First-principles data

## MoAsF (R3m), sheet, 2 layers
PBE+D3(BJ) results
cleavage energy Ecl: 0.5 J/m^2